Task: estimate the vdW-DF-C09 result for tetragonal BaMg2Sb2 in P4/nmm (remark: doubtful: it includes the strain energy of another functional's geometry).
Answer: ΔE_f -0.67 eV per atom

Task: estimate the DFT (r2SCAN) result for Pa3Sb4 in I-43d.
Answer: N(E) within ~0.4 eV of E_F 2.264 states/eV per atom

Q: What does DFT (LDA) give for a neutral Pd-on-Cd antisite in Pd5CdAs in P4/mmm (28-atom cell)?
A: The N(E) within ~0.4 eV of E_F is 0.479 states/eV per atom.

Q: What does DFT (PBEsol) give for tetragonal LiFeP(100) in P4/nmm (5.5 Å thick film) (remark: doubtful)?
A: The surface energy is 1.86 J m-2.